Computed values

Ni2Cu3 [C2/m], (001)-oriented surface, film thickness 7.9 Å by DFT (PBEsol) → calculated E_gap 0.00 eV